{"formula": "zinc-blende InP", "sg": "F-43m", "case": "C on P's site next to Cd on In's site, charge -1, spin 1/2, about C3v symmetry, nucleus: Cd with 3 P at 2.56 Å and 1 C at 2.67 Å, part of the defect, 2.67 Å from the atom with the most spin", "xc": "HSE06", "remark": "the isotropic part lacks core polarization", "¹¹¹Cd principal hyperfine coupling of smallest magnitude [MHz]": 72.9, "¹¹¹Cd principal hyperfine coupling of intermediate magnitude [MHz]": 181, "¹¹¹Cd principal hyperfine coupling of largest magnitude [MHz]": 181}